Relaxed structures from a DFT study of Y on Mo's site beside a vacancy of Se in free-standing monolayer 2H-MoSe2

They can include metastable forms and reference structures, such as a clean host or a free molecule. Learned potentials proposed many of the starting structures, and made any amorphous part.

A slab (Mo35Se71Y, charge -2, net moment 1 μB), relaxed in rev-vdW-DF2:
107
Lattice="19.8217 0 0 -9.9108 17.1661 0 0 0 19" pbc="T T F"
Se 0.001 2.104 7.658
Se -1.689 4.869 7.79
Se 1.692 4.869 7.79
Se 3.308 1.9 7.878
Se 6.613 1.91 7.944
Se 13.211 1.91 7.944
Se 16.516 1.9 7.878
Se 4.965 4.773 7.931
Se 14.86 4.773 7.931
Se -3.317 7.662 7.917
Se 0.001 7.697 7.88
Se 3.32 7.662 7.917
Se -1.652 10.516 7.93
Se 1.654 10.516 7.93
Se -3.286 13.347 7.949
Se 3.289 13.347 7.949
Se 0.001 13.358 7.944
Se -8.156 16.129 7.912
Se 8.158 16.129 7.912
Se -4.899 16.192 7.932
Se -1.634 16.211 7.946
Se 1.636 16.211 7.946
Se 4.901 16.192 7.932
Se 9.912 1.913 7.966
Se 8.262 4.77 7.967
Se 11.562 4.77 7.967
Se 6.614 7.634 7.963
Se 9.912 7.63 7.978
Se 13.211 7.634 7.963
Se -4.947 10.487 7.954
Se 4.949 10.487 7.954
Se 8.262 10.49 7.979
Se 11.562 10.49 7.979
Se -6.571 13.312 7.958
Se 6.573 13.311 7.958
Se 9.912 13.361 7.994
Mo -1.586 2.991 9.399
Mo 1.589 2.99 9.4
Mo 0.001 5.749 9.492
Y 0.001 0.187 9.641
Mo 4.927 2.86 9.583
Mo 8.251 2.861 9.632
Mo 11.574 2.861 9.632
Mo 14.897 2.86 9.583
Mo -3.284 5.747 9.569
Mo 3.286 5.747 9.569
Mo 6.598 5.723 9.625
Mo 9.912 5.72 9.643
Mo 13.227 5.723 9.625
Mo -4.942 8.582 9.623
Mo -1.651 8.6 9.583
Mo 1.654 8.6 9.583
Mo 4.945 8.582 9.623
Mo 8.256 8.58 9.646
Mo 11.568 8.58 9.646
Mo -6.58 11.422 9.641
Mo -3.289 11.443 9.623
Mo 0.001 11.449 9.61
Mo 3.292 11.443 9.623
Mo 6.583 11.422 9.641
Mo -8.192 14.258 9.639
Mo -4.923 14.292 9.626
Mo -1.641 14.305 9.623
Mo 1.643 14.305 9.623
Mo 4.926 14.292 9.626
Mo 8.195 14.258 9.639
Mo -6.544 17.151 9.58
Mo -3.276 17.163 9.615
Mo 0.001 17.164 9.628
Mo 3.278 17.163 9.614
Mo 6.546 17.151 9.58
Mo 9.912 11.444 9.651
Se 3.122 1.945 11.163
Se 16.703 1.945 11.163
Se -1.576 4.744 11.191
Se 1.578 4.744 11.191
Se 0.001 7.609 11.221
Se 6.563 1.912 11.282
Se 9.912 1.909 11.3
Se 13.261 1.912 11.282
Se 4.91 4.759 11.261
Se 8.244 4.765 11.304
Se 11.58 4.765 11.304
Se 14.914 4.759 11.261
Se -3.273 7.617 11.27
Se 3.276 7.617 11.27
Se 6.589 7.622 11.303
Se 9.912 7.625 11.315
Se 13.235 7.622 11.303
Se -4.927 10.475 11.306
Se -1.639 10.48 11.282
Se 1.641 10.48 11.282
Se 4.93 10.475 11.306
Se 8.252 10.489 11.317
Se 11.572 10.489 11.317
Se -6.559 13.32 11.314
Se -3.283 13.346 11.301
Se 0.001 13.345 11.294
Se 3.285 13.346 11.301
Se 6.561 13.32 11.313
Se 9.912 13.376 11.298
Se -8.117 16.161 11.342
Se -4.922 16.223 11.281
Se -1.645 16.212 11.299
Se 1.647 16.213 11.299
Se 4.925 16.223 11.281
Se 8.119 16.161 11.342
